First-principles data

rev-vdW-DF2 run on HfPdSi (P-62m) finished: theoretical Eg = 0.00 eV